{"compound": "amorphous-phase InGaZnO4", "system": "O atom (bonded to 3 In, 1 Ga and 1 Zn; 2.75 Å from the defect) at interstitial H (charge -1; as a hydroxyl; nearest metals Zn at 2.5 Å, Zn at 2.6 Å, In at 2.6 Å, In at 2.8 Å and Ga at 2.9 Å)", "method": "HSE06 on r2SCAN geometries", "remark": "such values missed their lab check; a learned potential made the glass; metals trap two of the electrons, and in HSE06 such forms are almost never as stable as charge +1; includes a lasting rearrangement of the glass; the sign means little, as η is near 1", "NQCC C_Q for ¹⁷O [MHz]": -1.91}